Computed values

Zn2ZrO4 (space group Pbcn) was studied in DFT-r2SCAN, where its E_form equals -2.41 eV atom⁻¹.